{"compound": "WMoTe4 (tungsten molybdenum telluride)", "system": "two-dimensional crystal", "method": "PW91", "work function φ [eV]": 4.50}